## CrCoAs (space group P4/nmm), +3% biaxial strain in the (001) plane
DFT (LDA) results
lattice constant a: 3.619 Å
lattice constant c: 5.731 Å
density: 8.225 g/cm³
mean distance to the nearest neighbour: 2.344 Å
shortest distance from As to its first shell of neighbours: 2.340 Å
longest distance from As to its first shell of neighbours: 2.591 Å

## MnFeGa2F10 (space group C2/m), +3% biaxial strain in the (001) plane
DFT-PBE results
lattice constant a: 10.37 Å
lattice constant b: 3.901 Å
lattice constant c: 9.706 Å
density: 3.791 g/cm³
mean distance to the nearest neighbour: 1.921 Å
shortest distance from Fe to its first shell of neighbours: 1.916 Å

## TiScC<sub>2</sub> (space group R-3m)
DFT-PBEsol results
lattice constant a: 3.136 Å
lattice constant c: 15.57 Å
density: 4.390 g/cm³
mean distance to the nearest neighbour: 2.199 Å
shortest distance from Ti to its first shell of neighbours: 2.169 Å
longest distance from Ti to its first shell of neighbours: 2.169 Å

## AlGa<sub>3</sub>N<sub>4</sub> (space group R-3m), +0.75% biaxial strain in the (0001) plane
DFT-PBE results
lattice constant a: 3.007 Å
lattice constant c: 29.22 Å
density: 6.360 g/cm³
mean distance to the nearest neighbour: 2.111 Å
shortest distance from Al to its first shell of neighbours: 2.080 Å
longest distance from Al to its first shell of neighbours: 2.080 Å

## Hf<sub>2</sub>S<sub>2</sub>SeTe (space group Pm), -1% uniaxial strain along [010]
PBE+D3(BJ) results
lattice constant a: 6.262 Å
lattice constant b: 3.537 Å
lattice constant c: 13.00 Å
density: 7.242 g/cm³
mean distance to the nearest neighbour: 2.595 Å
shortest distance from Te to its first shell of neighbours: 2.836 Å

## Hf5Zr2N7 (space group C2/m), +1% biaxial strain in the (010) plane
DFT-PBE results
lattice constant a: 14.19 Å
lattice constant b: 3.201 Å
lattice constant c: 7.977 Å
density: 11.59 g/cm³
mean distance to the nearest neighbour: 2.271 Å
shortest distance from Hf to its first shell of neighbours: 2.251 Å

## Sn<sub>2</sub>NbScF<sub>6</sub> (space group Amm2)
rVV10 results
lattice constant a: 6.606 Å
lattice constant b: 3.041 Å
lattice constant c: 16.38 Å
density: 4.938 g/cm³
mean distance to the nearest neighbour: 2.233 Å

## PtMn<sub>3</sub>O (space group P-4m2), -0.8% uniaxial strain along [110]
DFT-r2SCAN results
lattice constant a: 3.975 Å
lattice constant c: 4.245 Å
density: 9.308 g/cm³
mean distance to the nearest neighbour: 2.179 Å
shortest distance from Mn to its first shell of neighbours: 1.991 Å
longest distance from Mn to its first shell of neighbours: 2.123 Å

## Ga<sub>3</sub>InSb<sub>4</sub> (space group Amm2)
DFT-r2SCAN results
lattice constant a: 4.413 Å
lattice constant b: 8.835 Å
lattice constant c: 12.49 Å
density: 5.531 g/cm³
mean distance to the nearest neighbour: 2.679 Å
shortest distance from In to its first shell of neighbours: 2.775 Å

## Hg<sub>2</sub>CdZnS<sub>2</sub>Te<sub>2</sub> (space group P3m1), -2% biaxial strain in the (0001) plane
DFT (LDA) results
lattice constant a: 4.164 Å
lattice constant c: 28.36 Å
density: 7.005 g/cm³
mean distance to the nearest neighbour: 2.489 Å
shortest distance from S to its first shell of neighbours: 2.288 Å
longest distance from S to its first shell of neighbours: 2.557 Å

## NiAg<sub>2</sub>GeO<sub>4</sub> (space group Pmm2), -1% biaxial strain in the (001) plane
DFT-PBEsol results
lattice constant a: 2.818 Å
lattice constant b: 3.726 Å
lattice constant c: 8.850 Å
density: 7.347 g/cm³
mean distance to the nearest neighbour: 2.004 Å
shortest distance from O to its first shell of neighbours: 1.841 Å

## CoSb2 (space group Pnnm), -1% biaxial strain in the (010) plane
DFT-PBEsol results
lattice constant a: 5.490 Å
lattice constant b: 6.356 Å
lattice constant c: 3.313 Å
density: 8.689 g/cm³
mean distance to the nearest neighbour: 2.509 Å
shortest distance from Co to its first shell of neighbours: 2.509 Å
lab value: unstrained CoSb2 (P21/c): density 8.34 g/cm³ (300 K)

## rock-salt HfC (space group Fm-3m), at 3 GPa
DFT-PBEsol results
lattice constant a: 4.599 Å
density: 13.01 g/cm³
mean distance to the nearest neighbour: 2.299 Å
mean distance from the Hf site to its 6 nearest neighbours: 2.299 Å
lab value: HfC (Fm-3m) at ambient pressure: a = 4.635 Å; HfC (fcc, Fm-3m) at ambient pressure: density 12.67 g/cm³

## NiCo<sub>2</sub>RuSi<sub>8</sub> (space group R3m), -1.5% uniaxial strain along [11-20]
DFT-r2SCAN results
lattice constant a: 3.787 Å
lattice constant c: 38.45 Å
density: 5.305 g/cm³
mean distance to the nearest neighbour: 2.291 Å
shortest distance from Si to its first shell of neighbours: 2.231 Å
longest distance from Si to its first shell of neighbours: 2.771 Å

## Cd<sub>2</sub>FeRuO<sub>6</sub> (space group Cmcm)
PBE+U results
lattice constant a: 9.638 Å
lattice constant b: 12.94 Å
lattice constant c: 5.642 Å

## GeSi<sub>3</sub> (space group Cmcm), +1.5% uniaxial strain along [001]
DFT-r2SCAN results
lattice constant a: 7.760 Å
lattice constant b: 10.92 Å
lattice constant c: 3.942 Å
density: 3.120 g/cm³
mean distance to the nearest neighbour: 2.365 Å
shortest distance from Ge to its first shell of neighbours: 2.405 Å

## ZrHfO<sub>4</sub> (space group P4/mmm)
DFT-PBEsol results
lattice constant a: 3.566 Å
lattice constant c: 5.044 Å
density: 8.638 g/cm³
mean distance to the nearest neighbour: 2.180 Å

## Zn<sub>2</sub>HgCdS<sub>4</sub> (space group P3m1)
DFT-PBEsol results
lattice constant a: 3.939 Å
lattice constant c: 13.09 Å
density: 5.401 g/cm³
mean distance to the nearest neighbour: 2.374 Å
shortest distance from Cd to its first shell of neighbours: 2.484 Å
longest distance from Cd to its first shell of neighbours: 2.507 Å

## CrNbHfN<sub>3</sub> (space group P3m1)
DFT-PBEsol results
lattice constant a: 3.092 Å
lattice constant c: 7.320 Å
density: 10.01 g/cm³
mean distance to the nearest neighbour: 2.137 Å
shortest distance from N to its first shell of neighbours: 2.055 Å
longest distance from N to its first shell of neighbours: 2.216 Å

## Co<sub>2</sub>BaB<sub>2</sub>O<sub>6</sub> (space group I4/mcm)
PBE+U results
lattice constant a: 9.302 Å
lattice constant c: 7.327 Å

## Mn<sub>3</sub>FeLi<sub>2</sub>O<sub>8</sub> (space group R-3m)
PBE+U results
lattice constant a: 5.933 Å
lattice constant c: 14.51 Å

## OsCrO<sub>6</sub> (space group P4/mbm), -1% biaxial strain in the (001) plane
DFT-r2SCAN results
lattice constant a: 5.040 Å
lattice constant c: 7.344 Å
density: 6.021 g/cm³
mean distance to the nearest neighbour: 1.826 Å
shortest distance from O to its first shell of neighbours: 1.810 Å
longest distance from O to its first shell of neighbours: 1.861 Å

## NbO2 (space group I41/amd), -1.5% biaxial strain in the (001) plane
DFT-r2SCAN results
lattice constant a: 3.954 Å
lattice constant c: 8.848 Å
density: 5.999 g/cm³
mean distance to the nearest neighbour: 1.977 Å
shortest distance from O to its first shell of neighbours: 1.977 Å
longest distance from O to its first shell of neighbours: 2.164 Å
lab value: unstrained NbO2 (tetragonal, I41/a): density 5.9 g/cm³ (theoretical density)

## Ni<sub>3</sub>AgF<sub>7</sub> (space group Imma)
PBE+U results
lattice constant a: 6.956 Å
lattice constant b: 10.69 Å
lattice constant c: 7.315 Å